Computed values

| Crystal | System | Method | Remark | Result |
|---|---|---|---|---|
| SiO2 on Si(001) (model 3) | Si atom (bonded to 1 H at 1.49 Å, 1 O at 1.62 Å and 2 Si at 2.30 to 2.32 Å; bonded to the added H; 2.6 Å into the Si from the interface) at a regular Si-Si bond with added 2 H (charge 0; 0.6 Å into the Si from the interface) in a stack | r2SCAN ΔSCF on HSE06 geometries | atoms' shifts narrowly missed their lab check; one small model of the interface; atoms move off their sites; a lower structure may be missing; the frozen core made Si's shifts 12% too large in test molecules | Si 2p core-level shift relative to the mean binding energy inside defect-free Si 0.82 eV |
| atomistic model 2 of SiO2 on the basal planes of 4H-SiC | Si atom (bonded to 4 C at 1.83 to 2.01 Å; 0.8 Å into the 4H-SiC from the interface at the Si face (0001) of 4H-SiC) in a stack | HSE06 ΔSCF | atoms' shifts narrowly missed their lab check; one small model of the interface; the frozen core made Si's shifts 12% too large in test molecules | Si 2p chemical shift from the average binding energy in the bulk-like region of the 4H-SiC -0.01 eV |